CoGaB₂O₆ [R3̄, #148], point defect V_{O} (q = 0), 40-atom host supercell; DD-PBE0 (remark: doubtful); calculated widest gap near the Fermi level 1.135 eV
fergusonite LuNbO4 [C2/c], As substituting for O (4-fold site), 1 in 16; SCAN+rVV10 (remark: doubtful); calculated widest gap near the Fermi level 1.215 eV
Ba₂MgF₆ [P3̄m1, #164], point defect Oᵢ (q = 0), 27-atom host supercell; HSE06; calculated widest gap near the Fermi level 6.566 eV; calculated gap between filled and empty levels 6.566 eV
Li2TaNbO6 [R3]; N12-SX; calculated widest gap near the Fermi level 5.264 eV; calculated gap between filled and empty levels 5.264 eV
BiTe2Br4 [P-1], Sb substituting for Te (site 2 of 2), 1 in 8; r2SCAN+rVV10; calculated widest gap near the Fermi level 0.690 eV; calculated gap between filled and empty levels 0.474 eV
Ba₆S₅Te [C2/m, #12]; HSE06+SOC; calculated widest gap near the Fermi level 2.715 eV; calculated gap between filled and empty levels 2.715 eV
Cd₃Hg₂Se₄Te [P1, #1], point defect Zn_{Hg} (next to 2 Se and 2 Te), on 1 of 6 sublattice sites; PBE0; calculated widest gap near the Fermi level 1.417 eV; calculated gap between filled and empty levels 1.417 eV
KAuI₄O₁₂ [P1, #1], point defect Sn_{I} (site 3 of 4), 12.5% Sn doping; HSE06; calculated widest gap near the Fermi level 1.571 eV; calculated gap between filled and empty levels 1.399 eV; net spin moment of the cell 1 μB; largest spin moment on one atom 0.302 μB
LiTlCl₄ [C2/m, #12], point defect Liᵢ (q = 0), 36-atom host supercell; HSE06+D3(BJ); calculated widest gap near the Fermi level 2.345 eV; calculated gap between filled and empty levels 0.000 eV
BaAg₂SiSTe₃ [Cm, #8]; HSE06; calculated widest gap near the Fermi level 1.583 eV; calculated gap between filled and empty levels 1.583 eV
NiSnF₆ [R3̄, #148], point defect In_{Sn}, on 1 of 4 sublattice sites; HSE06; calculated widest gap near the Fermi level 4.196 eV; calculated gap between filled and empty levels 0.000 eV; net spin moment of the cell 9 μB; largest spin moment on one atom 2.006 μB
Pb₂Cd₂SnS₅ [R3̄m, #166], point defect F_{S} (next to 3 Cd and 3 Pb), on 1 of 20 sublattice sites; PBEsol (remark: doubtful: the cells may differ in a second way, such as a distortion that only some of them made, so their differences needn't come from the stated change); calculated widest gap near the Fermi level 0.350 eV
InCu₃Ga₄O₈ [Pmm2, #25], point defect V_{Ga} (q = 0) (site 1 of 2), 32-atom host supercell; PBEsol; calculated widest gap near the Fermi level 0.700 eV; calculated gap between filled and empty levels 0.000 eV
ScBi₃S₆ [R3̄, #148], point defect Se_{S} (site 2 of 2), on 1 of 24 sublattice sites; DD-RSH-CAM; calculated widest gap near the Fermi level 2.601 eV; calculated gap between filled and empty levels 2.601 eV
BaAg2TiF8 [P2/m]; HSE06; calculated widest gap near the Fermi level 4.115 eV; calculated gap between filled and empty levels 4.115 eV
gunningite (H₂ZnSO₅), point defect V_{Zn} (q = 0), 36-atom host supercell; optB88-vdW; calculated widest gap near the Fermi level 5.023 eV; calculated gap between filled and empty levels 0.000 eV